{"compound": "orthorhombic LaIrAl", "space_group": "Pnma", "method": "r²SCAN", "real part of the relative permittivity at 633 nm": 7.5, "imaginary dielectric function ε2(633 nm)": 19}